DFT results

formula & symmetry & case & functional & remark & solution energy without ZPE correction [eV] & E_sol incl. r2SCAN ZPE [eV] \\
\hline
TiAlN2 & I4_1/amd & chlorine trapped by the aluminum vacancy, Cl next to 6 N and 3 Ti and 1 Al, one Ti atom moved from its own site to a site of Al, including the vacancy's formation, Cl taken from HCl with release of H2, removed Al referred to the pure element & RPBE on rescaled r²SCAN geometries & not checked against measurements & 7.59 & 7.61 \\